Bis(ethylcyclopentadienyl)ruthenium adsorbed on a full inhibitor layer of octylphosphonic acid (bound by OctPO3H2 + NH2* → PC8H18O3* + NH3; 4.3 per nm²) on amorphous Si3N4 film surface with NH2 and NH site densities of 4.3 and 4.3 nm⁻², respectively (simulation cell cross-section 1.16 nm²) was studied in r2SCAN+rVV10 (remark: one patch of a glass that a learned potential made; the slab has a lower form), where its shortest distance from the molecule's Ru to an inhibitor's H equals 3.09 Å, its height of the precursor's Ru above the undisturbed layer's top heavy atom equals 1.9 Å and its net Bader charge of the adsorbed molecule equals 0.01 e.